Simulation summary

HSE gives F as an interstitial at the interface of Mo(110) on 4H-SiC(0001) (1.22×10¹⁴ per cm²) (remark: another sort of site lies lower; the contact is strongly strained; a lone dopant may differ; an idealized interface; the same calculation in r2SCAN failed its lab check on Si and Ge) a ΔE of the interstitial in bulk 4H-SiC, referenced to the main interface site of 4.66 eV, an energy difference, interfacial interstitial minus principal interface site of 0.00 eV and a relative energy of an interstitial in bulk molybdenum (main interface site as zero) of 4.84 eV.
r2SCAN+rVV10 predicts that K(110) on SrF2(110) (fluorite structure) (remark: this method failed a lab check: a work of adhesion's change between two substrates) has a reversible work per unit area to separate the interface into two free surfaces of 0.36 J/m^2, a metal–substrate work of adhesion W_a (not exceeding 2σ_metal) of 0.26 J/m^2 and a contact angle of 0 deg.
r²SCAN predicts that crystalline Mo3Ti on ZrO2, with 7 O/nm² at the interface (remark: a learned potential made the glass) has a metal work function after separation from the dielectric of 5.187 eV and an unrelaxed work of separation of 2.310 J/m^2.
r2SCAN with HSE06 band edges gives NiAs2 on β-Ga2O3(010) (remark: this method failed its lab check) an n-type Schottky barrier of 1.13 eV and a p-type Schottky barrier of 3.06 eV.
r²SCAN gives crystalline WAlC2 on amorphous ZrO2 with 4.5 O/nm² between them (remark: a learned potential made the glass; this method failed its lab check) an effective work function (EWF) of 3.923 eV.
HSE predicts that Cl as an interstitial at the interface of ZrSi2(010) on Si(001) (1.69×10¹⁴ per cm²) (remark: another sort of site lies lower; the contact is strongly strained; a lone dopant may differ; an idealized interface; the same calculation in r2SCAN failed its lab check) has a relative energy of an interstitial in bulk silicon (main interface site as zero) of 2.77 eV, an energy difference, interfacial interstitial minus principal interface site of 0.00 eV, a ΔE (substituting for Si in ZrSi2 atomic layer 2, relative to the main interface site) of -0.30 eV and a ΔE (main interface site → interstitial site in bulk ZrSi2) of 1.41 eV.
r2SCAN with HSE06 band edges predicts that Lu3Si5 on Si(111), with segregated Se (remark: this method failed its lab check) has an n-type Schottky barrier of 0.14 eV and a p-type Schottky barrier of 0.98 eV.
r2SCAN+rVV10 with HSE06 band edges gives RuAl(110) on YF3(010) (β-YF3 structure) an n-type Schottky barrier of 3.64 eV.